Computed values

[PBEsol] Zn2Cu9Ge [P4/mmm, no. 123], neutral interstitial B atom, relative to the pure elements, supercell of 48 atoms: defect formation enthalpy ΔH_f = 2.19 eV